compound, space group, theory, result
hexagonal In₃AsO₄, "P6₃, #173", PBEsol, ρ 5.320 g/cm³; mean nearest-neighbor separation 1.961 Å; lattice parameter a 8.364 Å; c-axis length 4.981 Å; avg. NN distance at the In site (3 neighbors) 2.443 Å
Pb4HgSTe4, R-3m, PBEsol, ρ 8.571 g/cm³; mean nearest-neighbor separation 3.088 Å; lattice parameter a 4.426 Å; c-axis length 53.87 Å; avg. NN distance at the Hg site (6 neighbors) 3.039 Å
Ta2BeCo3, R-3m, r2SCAN, ρ 12.64 g/cm³; mean nearest-neighbor separation 2.411 Å; lattice parameter a 4.762 Å; c-axis length 10.99 Å; avg. NN distance at the Co site (6 neighbors) 2.351 Å
tetragonal V₄PtZn, "P4/mmm, #123", r2SCAN, ρ 9.323 g/cm³; mean nearest-neighbor separation 2.602 Å; lattice parameter a 2.602 Å; c-axis length 12.21 Å; avg. NN distance at the Pt site (12 neighbors) 2.673 Å
monoclinic CaScLiS₃, "C2/m, #12", r2SCAN, ρ 2.680 g/cm³; mean nearest-neighbor separation 2.563 Å; lattice parameter a 16.14 Å; unit cell dimension b 3.745 Å; c-axis length 7.962 Å; angle β between the conventional lattice vectors a and c 104.2 degrees
tetragonal Al₂PBi, "I-42d, #122", r2SCAN, ρ 4.785 g/cm³; mean nearest-neighbor separation 2.479 Å; lattice parameter a 5.912 Å; c-axis length 11.67 Å; avg. NN distance at the Al site (4 neighbors) 2.559 Å
orthorhombic Sc₃VO₄Br₄, "Fmm2, #42", r²SCAN+D3(BJ), ρ 4.017 g/cm³; mean nearest-neighbor separation 2.217 Å; lattice parameter a 7.037 Å; unit cell dimension b 7.774 Å; c-axis length 17.21 Å; Sc–neighbour distance averaged over the 4 closest atoms 2.097 Å
rhombohedral LiAl₂NbO₆, "R3, #146", r2SCAN, ρ 4.388 g/cm³; mean nearest-neighbor separation 1.893 Å; lattice parameter a 4.965 Å; c-axis length 13.29 Å; avg. NN distance at the Al site (6 neighbors) 1.923 Å